First-principles data

## Mo((CH3)3CN)2(N(CH3)2)2* → Mo((CH3)3CN)(N(CH3)2)2* + (CH3)3CN* step on Mo(321) with a preadsorbed NH layer of 9.0 nm⁻², simulation cell of 1.67 nm² in the surface plane
harmonic transition-state theory on rev-vdW-DF2 results
remark: this method missed its lab check on clean surfaces' barriers; the layer rearranges into a higher form than its reference, and a lower one may exist; it may split as it lands; the barrier may be far too high, as the path may not begin at the reactant's lowest pose; the search may have missed a lower arrangement of the layer; DFT didn't follow the whole path; may be too fast, as any rise to the separated fragments isn't counted
log10(k1/s⁻¹), forward step, T = 200 °C: -13.1
log10(k1/s⁻¹), forward step, T = 300 °C: -8.7
log10(k1/s⁻¹), forward step, T = 400 °C: -5.5